DFT results

r²SCAN+rVV10 gives the reaction Si2H6(g) → Si2H5* + H* (dissociative adsorption) at neighbouring atoms of two dimers in one row (bare Si and bare Si) on 2×1 reconstruction of the clean Si(001) surface (slab model with a 2.36 nm² lateral cell) a length of the newly formed Si-Si bond in the product of 2.35 Å and a H-Si bond length of the newly formed bond in the product of 1.50 Å.